Interstitial I diffusion in RhSi in Pnma (I kicks out a host Si in its rest configuration, highest-energy saddle point for 3D diffusion, 3×Rh and 3×Si around I, displaced host Rh and Si) was studied in r²SCAN, where its energy quantum of the softest of the three localised iodine vibrations with the host held fixed equals 17 meV, its second-lowest of the three local vibrational mode energies of I (host atoms fixed) equals 18 meV and its vibrational quantum hν of I in a rigid host (stiffest of three modes) equals 29 meV.